rev-vdW-DF2 run on α-cristobalite SiO2(101) with 4.9 single silanols per nm², band of the skeletal bend at N bonded to two C and Hf (mixed with the Hf-N stretch of N bonded to two C and Hf; bend of OH bonded to Hf and Zr; one mode per cell) at the reacting site after the step Zr-O-H* + Hf(NMe2)4 → Zr-O-Hf(NMe2)3* + HNMe2 (earlier: ZrCl4 binds at O-H and loses Cl as HCl, then H2O replaces the grafted group's Cl with OH, releasing HCl (three times)), 1.6 nm² cell (remark: not checked against measurements; the product may have lower forms) finished: surface-normal component of the infrared intensity per cell = 0.6 km/mol